DFT results

Calculations on Mg3Pd4Ga2 [P-3m1] with r2SCAN yield a K0 of 113 GPa.
Calculations on weberite Cd₂Sb₂O₇ with r2SCAN yield a K0 of 172 GPa.
With r2SCAN, we obtain for orthorhombic CuZrY [Cmcm, No. 63] a K0 of 79 GPa.
With r2SCAN, we obtain for tetragonal Sn₂Mg₆Sr [P4/mmm, No. 123] a K0 of 41 GPa.
With r2SCAN, we obtain for MoIr7 [Fm-3m] a K0 of 369 GPa.
Calculations on triclinic BaBS₃ [P1, No. 1] with r2SCAN+rVV10 yield a K0 of 20 GPa.
With r2SCAN, we obtain for CaGeF6 [P312] a K0 of 46 GPa.
Calculations on Hf6C [P-31m] with r2SCAN yield a K0 of 124 GPa.
With r2SCAN, we obtain for hexagonal InZnSc [P6₃mc, No. 186] a K0 of 78 GPa.
With r2SCAN, we obtain for monoclinic PbPdSiP₄O₁₄ [P2₁/m, No. 11] a K0 of 66 GPa.
With r2SCAN, we obtain for KCaF3 [Pnma] a K0 of 53 GPa.
Calculations on monoclinic Bi₃Sr₆P [P2₁/c, No. 14] with r2SCAN+rVV10 yield a K0 of 30 GPa.
Calculations on monoclinic Cr₅Te₄Se₄ [C2/m, No. 12] with r2SCAN yield a K0 of 50 GPa.
Calculations on Nb2Co2GaBi [I-42d] with r2SCAN yield a K0 of 163 GPa.
With r2SCAN+rVV10, we obtain for monoclinic Ga₂ZnTe₂Se₂ [C2, No. 5] a K0 of 42 GPa.
With r2SCAN+U, we obtain for monoclinic MnCoBi₂O₆ [C2/c, No. 15] a K0 of 131 GPa.
Calculations on orthorhombic RbI₃ [Pnma, No. 62] with r2SCAN+rVV10 yield a K0 of 12 GPa.
Calculations on simple cubic Bi with r2SCAN+rVV10 yield a K0 of 54 GPa. Measurements on Bi (I, R-3m) find a bulk modulus of 31.5 GPa.
With r2SCAN, we obtain for La4NiIn [P21/m] a K0 of 32 GPa.
Calculations on triclinic Sn₂AuAg₂ [P1̄, No. 2] with r2SCAN yield a K0 of 67 GPa.
Calculations on rhombohedral Mo₃N₂ [R3̄m, No. 166] with r2SCAN yield a K0 of 340 GPa.
Calculations on cubic ZrNi₄Cu₃O₁₂ [Im3̄, No. 204] with r2SCAN+U yield a K0 of 223 GPa.
Calculations on tetragonal Mn₂Ca₃Si₃O₁₂ [I4₁/a, No. 88] with r2SCAN+U yield a K0 of 149 GPa.
Calculations on rhombohedral Rh₈Mg₃Y [R3m, No. 160] with r2SCAN yield a K0 of 166 GPa.